Simulation summary

α-quartz silica, F substitutional on O paired with a Hf substitutional on Si, charge -1, atom: O with 1 Si at 1.60 Å and 1 Hf at 1.95 Å, 1.9 Å from the defect; r2SCAN meta-GGA; ground-state Bader charge of O -1.45 e; change in O Bader charge relative to the perfect crystal 0.17 e